First-principles data

## CuTe2Br [P2_1/c]
r²SCAN+rVV10 results
electron mass within layers: 0.95 m_e
electron density of states mass: 0.78 m_e
effective density of conduction states at 300 K: 1.7e+19 per cm³
distance to the next conduction band: 0.23 eV
hole mass: 1.5 m_e
hole mass within layers: 1.4 m_e

## PuCuBr6 [C2/m]
r²SCAN+rVV10 results
electron mass within layers: 3.3 m_e
electron density of states mass: 6.2 m_e
effective density of conduction states at 300 K: 3.8e+20 per cm³
distance to the next conduction band of its spin: 0.01 eV
distance to the conduction bottom of the other spin: 1.52 eV
hole mass: 2.2 m_e

## MnLiCl4 [P-1]
r²SCAN+U+rVV10 results
electron mass within layers: 2.5 m_e
electron density of states mass: 5.2 m_e
effective density of conduction states at 300 K: 3e+20 per cm³
distance to the next conduction band of its spin: 2.44 eV
hole mass: 3.6 m_e
hole mass within layers: 3.6 m_e

## InSbSe [Pm]
r²SCAN+rVV10 results
electron mass within layers: 0.31 m_e
electron density of states mass: 0.38 m_e
effective density of conduction states at 300 K: 6e+18 per cm³
distance to the next conduction band: 0.79 eV
hole mass: 0.72 m_e
hole mass within layers: 0.88 m_e

## C14H8AgN3O3 [P-1]
r²SCAN+rVV10 results
electron mass within layers: 2.2 m_e
electron density of states mass: 3.6 m_e
effective density of conduction states at 300 K: 1.7e+20 per cm³
distance to the next conduction band: 0.19 eV
hole mass: 15 m_e
hole mass within layers: 14 m_e

## ReTe2 [P-1]
r²SCAN+rVV10 results
electron mass within layers: 0.86 m_e
electron density of states mass: 1.8 m_e
effective density of conduction states at 300 K: 6e+19 per cm³
distance to the next conduction band: 0.26 eV
hole mass: 0.69 m_e
hole mass within layers: 0.96 m_e

## minyulite (KAl2(PO4)2(OH)·4H2O)
r²SCAN+rVV10 results
electron mass within layers: 0.55 m_e
electron density of states mass: 0.54 m_e
effective density of conduction states at 300 K: 1e+19 per cm³
distance to the next conduction band: 1.22 eV
hole mass: 18 m_e
hole mass within layers: 19 m_e

## VGaSe3 [P2_1/m]
r²SCAN+rVV10 results
electron mass within layers: 1.7 m_e
electron density of states mass: 3.2 m_e
effective density of conduction states at 300 K: 1.5e+20 per cm³
distance to the next conduction band of its spin: 0.00 eV
hole mass: 1.7 m_e
hole mass within layers: 1.3 m_e

## AuAsO4 [Cc]
r²SCAN+rVV10 results
electron mass within layers: 1.4 m_e
electron density of states mass: 6.6 m_e
effective density of conduction states at 300 K: 4.3e+20 per cm³
distance to the next conduction band: 0.03 eV
hole mass: 4.1 m_e
hole mass within layers: 3.3 m_e

## SnMn2S6 [C2/m]
r²SCAN+rVV10 results
electron mass within layers: 1.3 m_e
electron density of states mass: 4.3 m_e
effective density of conduction states at 300 K: 2.2e+20 per cm³
distance to the next conduction band of its spin: 0.06 eV
hole mass: 1.2 m_e
hole mass within layers: 2.7 m_e

## Y2I2Cl [C2/m]
r²SCAN+rVV10 results
electron mass within layers: 1.3 m_e
electron density of states mass: 3.9 m_e
effective density of conduction states at 300 K: 1.9e+20 per cm³
distance to the next conduction band: 0.00 eV
hole mass: 11 m_e
hole mass within layers: 12 m_e

## VOF3 (vanadium oxytrifluoride) [Pc]
r²SCAN+rVV10 results
electron mass within layers: 3.9 m_e
electron density of states mass: 13 m_e
effective density of conduction states at 300 K: 1.1e+21 per cm³
distance to the next conduction band: 0.01 eV
hole mass: 14 m_e
hole mass within layers: 24 m_e